First-principles data

crystal & space group & theory & ΔH_f [eV per atom] \\
\hline
CdZn2Te2Se & Cc & HSE06+D3 & -0.59 \\
orthorhombic ZnCdAsBr & Pmma & r2SCAN & -0.49 \\